chalcopyrite BeGeAs2, temperature: 300, doping: 20 by r2SCAN's bands with HSE06's correction to the gap (with spin-orbit coupling) => theoretical E_g with SOC (negative values indicate band overlap) 1.18 eV
Ag4TeO5 (C2/c) by DFT-r2SCAN => ε_elec from r2SCAN 6.72
TiMn16Si15O48 (P1), (1 1 -1)-oriented surface by DFT-r2SCAN => E_surf 0.8 J m⁻²
CdCu2GeTeSe3 (Cm) by DFT-HSE06 => theoretical direct band gap 0.79 eV, theoretical band gap including spin-orbit coupling 0.67 eV
Sc2MgO4 (Fd-3m) by DFT-HSE06 => theoretical energy gap 5.7 eV
ZnPt3Hf2 (P4mm) by DFT-r2SCAN => bulk elastic modulus 184 GPa
Ag8Sn3VTe4S8 (Fmm2), (011) surface by r2SCAN+rVV10 => E_surf 0.4 J m⁻²
Pb18ZrTiO22 (I4) by HSE06+D3 => volume per atom 18 Å^3/atom
Th2SbP (R-3m) by DFT-PBEsol => volume per atom 28 Å^3/atom
Co3FeTb2 (R-3m), (20-25)-oriented surface by DFT-r2SCAN => vacuum work function 3.1 eV
Y4As3Se (I4/mmm) by DFT-r2SCAN => elastic shear modulus 58 GPa, Young's modulus 141 GPa
Zn2Sn2AsP3 (C2) by DFT-r2SCAN => theoretical density 4.79 g/cm³, decomposition energy (negative if stable) 2 meV per atom, cohesion energy 3.07 eV atom⁻¹